Computed values

Formula  Symmetry  Case  Theory  Remark  Electronic density of states near the Fermi level (within about 0.4 eV) [states/eV per atom]
AgAl  P2/m, No. 10  -  PBEsol  doubtful  0.287
Ag6InSn  P4/mmm  -  PBE  doubtful  0.282
Si₅C  I4̄m2, No. 119  neutral Vac_C, periodic cell with 30 atoms  GFN1-xTB (tight binding)  -  0.179
NbWSe₃Te  P3m1, No. 156  Ta_Nb, 1 out of 4  rev-vdW-DF2  doubtful: the average over energy may be far from the value at the Fermi level itself, and can even change the other way  0.451
Ti₂GaAs₃  P6̄m2, No. 187  neutral Vac_As (6-fold site), periodic cell with 24 atoms  revPBE  -  0.568
Ta₂Sn₂S₆TeSe  P3m1, No. 156  -  PBE  -  0.369
Si3C2Ge  Imm2  -  PBEsol  -  0.130
HfN  P6₃/mmc, No. 194  -3% biaxial strain in the (0001) plane  PBE  -  0.273
MoReSn₂S₈  Pmm2, No. 25  -  rev-vdW-DF2  -  0.331
TaMo₅  P4/mmm, No. 123  -  PBE  -  0.565
Mg5Zn  P2/m  Li substituting for Zn, 1 in 4  PBEsol  -  0.369
Al₃Ni₂  R3̄m, No. 166  Pd_Ni, x_Pd = 7.14%  r2SCAN  -  0.634